Computed values

PBEsol gives Nb₄Au in Fmmm, no. 69 a Debye temperature from elastic constants of 273.8 K.